| Crystal | Case | Method | Remark | C_Q (e²qQ/h) of ²H [MHz] | Quadrupolar asymmetry parameter ηQ |
|---|---|---|---|---|---|
| a-InGaZnO4 (cooling rate 3 K/ps) | H atom (neighbours In at 1.79 Å (which has 3 O), Ga at 1.95 Å (4 O); nearest O at 2.27 and 2.58 Å) at an O vacancy with one H 2.9 Å away (charge -1; as H on metal; the missing O was bonded to 3 In; the metals nearest to the vacant site are In at 1.9 Å, In at 1.9 Å, In at 2.0 Å, Zn at 2.9 Å and Ga at 3.5 Å) | HSE06 on r2SCAN geometries | such values missed their lab check, which had only other elements; a learned potential made the glass; metals trap two of the electrons, and in HSE06 such forms are almost never as stable as charge +1; includes a lasting rearrangement of the glass | 0.052 | 0.36 |
| In-Ga-O in the amorphous phase (In:Ga at. ratio 1:2) | H atom (of a hydroxyl; nearest O at 0.984 and 1.84 Å; its O has In at 2.22 Å (which has 6 O), In at 2.24 Å (7 O), In at 2.35 Å (6 O)) at interstitial H (charge +1; as a hydroxyl; nearest metals Ga at 2.4 Å, In at 2.6 Å, In at 2.7 Å, In at 2.9 Å and Ga at 3.1 Å) | LAK on r2SCAN geometries | such values missed their lab check, which had only other elements; a learned potential made the glass | 0.232 | 0.05 |
| amorphous In-Ga-Zn oxide (In:Ga:Zn = 4:2:3) | H atom (neighbours Ga at 1.56 Å (which has 3 O); nearest O at 2.94 and 2.96 Å) at an O vacancy holding one H (charge -1; as H on metal; the missing O was bonded to 1 In, 1 Ga and 1 Zn; nearest metals Ga at 1.8 Å, Zn at 2.5 Å, In at 2.6 Å, Zn at 3.0 Å and In at 3.5 Å) | HSE06 on r2SCAN geometries | such values missed their lab check, which had only other elements; a learned potential made the glass; it may ionize in a larger cell; metals trap two of the electrons, and in HSE06 such forms are almost never as stable as charge +1 | 0.078 | 0.08 |
| amorphous In-Ga oxide (In:Ga = 1:5) | H atom (of a hydroxyl; nearest O at 0.969 and 2.23 Å; its O has Ga at 1.95 Å (which has 5 O), In at 2.20 Å (6 O)) at interstitial H (charge -1; as a hydroxyl; nearest metals Ga at 2.5 Å, In at 2.7 Å, Ga at 2.7 Å, Ga at 2.9 Å and Ga at 2.9 Å) | r2SCAN | such values missed their lab check, which had only other elements; a learned potential made the glass; metals trap two of the electrons, and in HSE06 such forms are almost never as stable as charge +1 | 0.281 | 0.08 |
| In-Zn-O in the amorphous phase (In:Zn at. ratio 1:2) | H atom (neighbours In at 1.87 Å (which has 4 O), Zn at 1.93 Å (4 O); nearest O at 2.61 and 2.73 Å) at an O vacancy holding two H (charge 0; as two H on metals; the missing O was bonded to 2 In and 2 Zn; nearest metals In at 2.1 Å, Zn at 2.2 Å, Zn at 2.4 Å, In at 2.8 Å and Zn at 3.0 Å) | r2SCAN | such values missed their lab check, which had only other elements; a learned potential made the glass; includes a lasting rearrangement of the glass | 0.046 | 0.09 |
| amorphous InGaZnO_x (In/Ga/Zn molar ratio 2/1/2) | H atom (neighbours Zn at 1.70 Å (which has 3 O), Zn at 1.71 Å (3 O); nearest O at 2.62 and 2.65 Å) at an O vacancy with one H 2.3 Å away (charge -1; as H on metal; the missing O was bonded to 2 In and 1 Zn; the metals nearest to the vacant site are In at 1.6 Å, In at 1.8 Å, Zn at 2.3 Å, Zn at 2.8 Å and Zn at 3.3 Å) | LAK on r2SCAN geometries | such values missed their lab check, which had only other elements; a learned potential made the glass; metals trap two of the electrons, and in HSE06 such forms are almost never as stable as charge +1 | 0.052 | 0.59 |
| In-Ga-O in the amorphous phase (In:Ga at. ratio 2:1) | H atom (of a hydroxyl; nearest O at 0.975 and 1.81 Å; its O has In at 2.11 Å (which has 6 O), In at 2.14 Å (6 O), In at 2.35 Å (6 O)) at interstitial H (charge -1; as a hydroxyl; nearest metals In at 2.4 Å, In at 2.5 Å, In at 2.5 Å, In at 2.6 Å and Ga at 3.0 Å) | r2SCAN | such values missed their lab check, which had only other elements; a learned potential made the glass; metals trap two of the electrons, and in HSE06 such forms are almost never as stable as charge +1; includes a lasting rearrangement of the glass | 0.259 | 0.05 |
| In-Ga-O in the amorphous phase (In:Ga at. ratio 3:1) | H atom (neighbours In at 1.84 Å (which has 5 O), In at 2.31 Å (6 O); nearest O at 2.32 and 2.36 Å) at interstitial H (charge -1; as H on metal; nearest metals In at 1.8 Å, In at 2.3 Å, Ga at 2.4 Å, Ga at 2.6 Å and Ga at 2.9 Å) | r2SCAN | such values missed their lab check, which had only other elements; a learned potential made the glass; it may ionize in a larger cell; usually not the lowest form at this charge | 0.040 | 0.40 |
| amorphous InGaZnO_x (In/Ga/Zn molar ratio 2/3/1) | H atom (of a hydroxyl; nearest O at 0.989 and 1.82 Å; its O has Ga at 2.10 Å (which has 6 O), In at 2.29 Å (6 O), Zn at 2.32 Å (5 O)) at interstitial H (charge +1; as a hydroxyl; nearest metals Ga at 2.5 Å, Zn at 2.6 Å, Zn at 2.8 Å, In at 2.9 Å and In at 2.9 Å) | HSE06 on r2SCAN geometries | such values missed their lab check, which had only other elements; a learned potential made the glass | 0.225 | 0.05 |
| Ga-Zn-O in the amorphous phase (Ga:Zn at. ratio 5:1) | H atom (neighbours Ga at 1.62 Å (which has 4 O); nearest O at 2.43 and 2.50 Å) at interstitial H (charge -1; as H on metal; nearest metals Ga at 1.6 Å, Ga at 2.3 Å, Ga at 2.8 Å, Ga at 2.9 Å and Zn at 3.0 Å) | HSE06 on r2SCAN geometries | such values missed their lab check, which had only other elements; a learned potential made the glass; usually not the lowest form at this charge | 0.066 | 0.07 |
| In-Zn-O in the amorphous phase (In:Zn at. ratio 2:1) | H atom (of a hydroxyl; nearest O at 0.972 and 2.59 Å; its O has Zn at 2.11 Å (which has 4 O), In at 2.35 Å (6 O), In at 2.44 Å (6 O)) at interstitial H (charge +1; as a hydroxyl; nearest metals Zn at 2.4 Å, In at 2.8 Å, In at 2.8 Å, In at 2.9 Å and In at 3.2 Å) | HSE06 on r2SCAN geometries | such values missed their lab check, which had only other elements; a learned potential made the glass | 0.290 | 0.02 |
| amorphous Ga-Zn oxide (Ga:Zn = 2:1) | H atom (of a hydroxyl; nearest O at 0.970 and 2.28 Å; its O has Zn at 2.03 Å (which has 4 O), Ga at 2.04 Å (5 O), Zn at 2.15 Å (4 O)) at interstitial H (charge -1; as a hydroxyl; nearest metals Ga at 2.4 Å, Zn at 2.4 Å, Zn at 2.5 Å, Ga at 3.0 Å and Ga at 3.4 Å) | r2SCAN | such values missed their lab check, which had only other elements; a learned potential made the glass; metals trap two of the electrons; includes a lasting rearrangement of the glass | 0.287 | 0.04 |
| In-Zn-O in the amorphous phase (In:Zn at. ratio 5:1) | H atom (of a hydroxyl; nearest O at 1.002 and 1.64 Å; its O has In at 2.22 Å (which has 5 O), In at 2.26 Å (5 O), In at 2.27 Å (6 O)) at interstitial H (charge +1; as a hydroxyl; nearest metals In at 2.5 Å, In at 2.6 Å, In at 2.7 Å, In at 2.8 Å and Zn at 2.9 Å) | LAK on r2SCAN geometries | such values missed their lab check, which had only other elements; a learned potential made the glass | 0.185 | 0.06 |
| amorphous In-Ga-Zn oxide (In:Ga:Zn = 3:1:1) | H atom (neighbours Zn at 1.63 Å (which has 3 O), In at 2.26 Å (5 O); nearest O at 2.58 and 2.77 Å) at interstitial H (charge -1; as H on metal; nearest metals Zn at 1.6 Å, In at 2.3 Å, In at 2.6 Å, Zn at 3.7 Å and Ga at 3.7 Å) | HSE06 on r2SCAN geometries | such values missed their lab check, which had only other elements; a learned potential made the glass; usually not the lowest form at this charge; includes a lasting rearrangement of the glass | 0.058 | 0.26 |
| amorphous InGaZnO_x (In/Ga/Zn molar ratio 1/1/2) | H atom (of a hydroxyl; nearest O at 0.982 and 2.07 Å; its O has Ga at 1.93 Å (which has 4 O), Zn at 2.06 Å (4 O), In at 2.31 Å (6 O)) at interstitial H (charge +1; as a hydroxyl; nearest metals Ga at 2.4 Å, Zn at 2.5 Å, Ga at 2.7 Å, Zn at 2.8 Å and In at 2.9 Å) | r2SCAN | such values missed their lab check, which had only other elements; a learned potential made the glass | 0.246 | 0.01 |
| amorphous Ga-Zn oxide (Ga:Zn = 1:1) | H atom (neighbours Zn at 1.68 Å (which has 4 O), Zn at 1.73 Å (4 O); nearest O at 2.52 and 2.59 Å) at interstitial H (charge -1; as H on metal; nearest metals Zn at 1.7 Å, Zn at 1.7 Å, Ga at 2.6 Å, Ga at 3.0 Å and Zn at 3.4 Å) | LAK on r2SCAN geometries | such values missed their lab check, which had only other elements; a learned potential made the glass; the structure isn't a minimum in HSE06; usually not the lowest form at this charge; the sign means little, as η is near 1 | -0.036 | 0.96 |